HfS₆Sn₂ (No. 148), at 1 GPa / r2SCAN+D3(BJ) / calculated electronic band gap 0.84 eV